Computed values

DFT (r2SCAN) predicts that the Ir_{Co} defect in Al5 Co1 Nb1 (space group P4/mmm) (1 of 4 replaced) has a density of states within about 0.4 eV of the Fermi level of 0.442 states/eV per atom.

rMS-RPBEl gives the H_{i}^× defect in Ga3 V5 (space group I-4m2) (32-atom supercell) a density of states within about 0.4 eV of the Fermi level of 0.668 states/eV per atom.

r2SCAN+SOC predicts that the Vac_{Ga}^× defect in Ga1 Mn1 V1 (space group I4mm) (27-atom supercell) has a density of states within about 0.4 eV of the Fermi level of 0.727 states/eV per atom.

hybrid DFT (HSE06) predicts that C2 N3 O1 Zr6 (space group C2/m) has a density of states within about 0.4 eV of the Fermi level of 0.218 states/eV per atom and an energy of mixing from Zr6C5O and Zr6N5O in the C2/m structure of -40.44 meV/atom.

hybrid DFT (HSE06) gives the Al_{In} defect in Au3 In1 Pd1 (space group C2/c) (1 of 6 replaced) a density of states within about 0.4 eV of the Fermi level of 0.237 states/eV per atom.

DFT (PBEsol) predicts that Cu1 Mg5 Rh6 (space group Immm) has a density of states within about 0.4 eV of the Fermi level of 0.899 states/eV per atom, a shear modulus (Hill average) of 65.20 GPa, a Young's modulus (Hill average) of 168.9 GPa, a Poisson's ratio (Hill average) of 0.295, a longitudinal speed of sound in a polycrystal of 5.367 km/s and a transverse speed of sound in a polycrystal of 2.892 km/s.

GFN1-xTB (tight binding) predicts that 2H-NbSe2 (remark: doubtful: it relaxed to a cell whose proportions differ from the given one's by over 8%) has a density of states within about 0.4 eV of the Fermi level of 1.122 states/eV per atom.

DFT (LDA) predicts that Cu1 Ru1 Sr2 Zn6 (space group C2/m) has a density of states within about 0.4 eV of the Fermi level of 0.475 states/eV per atom.

hybrid DFT (HSE06) gives the Cu_{Si} defect in Co2 Si1 (space group Pnma) (1 of 8 replaced) (remark: doubtful: the cells may be in different spin or electronic states, so their differences needn't come from the stated change) a density of states within about 0.4 eV of the Fermi level of 0.197 states/eV per atom, a spin polarisation near the Fermi level of 17.58 %, a net spin moment of the cell of 20.99 μB and a largest spin moment on one atom of 1.719 μB.

r2SCAN+D3(BJ)-ATM+SOC predicts that Ti5TaN6 (space group C2/m) has a density of states within about 0.4 eV of the Fermi level of 0.427 states/eV per atom.

DFT (r2SCAN) predicts that Hf5 Sb3 (space group Fmmm) has a density of states within about 0.4 eV of the Fermi level of 0.431 states/eV per atom.

HISS gives cubic BaMoO3 a density of states within about 0.4 eV of the Fermi level of 0.301 states/eV per atom.